Simulation summary

The etch step (*Si)SiF3 + H2O(g) → *SiH + SiF3(OH)(g) (H2O breaking the last Si-Si back bond) on mono-H-terminated Si(111), one H per top-layer Si (1.15 nm² supercell) was studied in r2SCAN+rVV10, where its zero-point correction to the activation barrier (from the adsorbed state) equals -0.11 eV, its zero-point correction to the transition-state energy (relative to the separated reactants) equals -0.06 eV, its zero-point correction to the adsorption energy before reaction equals 0.05 eV and its zero-point correction to the reaction energy (from the separated reactants to the separated products) equals -0.01 eV.